Calculations on trigonal Li-Ba-Pt-Al compound LiBaPt₂Al₂ (P-3m1) with r2SCAN+rVV10 yield a volumetric mass density of 7.93 g/cm³, an energy above the lowest-energy combination of other phases of 9 meV atom⁻¹, a cohesive energy (E_coh) of 4.81 eV/atom and a density of states at the Fermi energy of 0.36 per eV per atom.
With VASP (PBEsol with hybrid band edges), we obtain for Zn-doped CuI (10^19.5 cm⁻³) grown at 350 °C with an anion share of 0.6 a log10 of the free hole concentration p in cm⁻³ of 18.90 and an acceptor binding energy of 0.150 eV.
With HSE06, we obtain for monoclinic Sr₂YSbO₆ (C2/m) a computed Eg of 5.69 eV.
Calculations on LaPd (Cmcm) with PBE yield a magnetization M of 0.00 μB per atom.
With r2SCAN+rVV10, we obtain for orthorhombic LaBSe₃ (Pna2₁) a volumetric mass density of 5.38 g/cm³, an energy above the lowest-energy combination of other phases of 6 meV atom⁻¹ and a cohesive energy (E_coh) of 5.00 eV/atom.
With vdW-DF-cx, we obtain for triclinic hafnium bromide (Hf₂Br₇) (P-1) (NSP calculation) a computed direct band gap of 0.32 eV.
With PBE, we obtain for CeRh2Ir (P4/mmm) a ΔEf of -0.58 eV/atom.
With our DFT code (PBEsol), we obtain for SiO2: α-quartz with 2 C, 1 O and 2 H added, structure 758097 an energy relative to the starting structure of -7.78 eV.
With DD-r2SCANH with spin-orbit coupling, we obtain for orthorhombic KBrCl₂ (Pnma) a bandgap difference (lowest direct − fundamental, DD-r2SCANH) of 0.01 eV.
Calculations on a (001) slab of tetragonal thallium zinc sulfide (Tl₂Zn₃S₄) (P-4m2) with band alignment in G0W0 (on r2SCAN's bands) yield an IP (G0W0) of 4.79 eV and an electron affinity χ of the lowest-energy surface from G_0W_0 of 2.92 eV.
Calculations on a (210) slab of orthorhombic niobium rhodium phosphide (NbRhP) (Pnma) with PET-MAD, on a structure that it relaxed and DFT didn't yield a hydrogen adatom adsorption energy Ead predicted by an ML potential on its own relaxed structure of -0.58 eV, a sulfur adatom adsorption energy Ead predicted by an ML potential on its own relaxed structure of -2.04 eV and a ΔE_ads(H*) − ΔE_ads(S*) (MLFF energies, MLFF-optimised structures) of 1.47 eV.
With r2SCAN, we obtain for orthorhombic gallium(III) arsenate (Cmmm) a volumetric mass density of 6.06 g/cm³, an energy above the lowest-energy combination of other phases of 34 meV atom⁻¹ and a cohesive energy (E_coh) of 4.46 eV/atom. In the lab, GaAsO4 (hexagonal, P3121) shows a density of 4.2 g/cm³ (calculated from X-ray cell).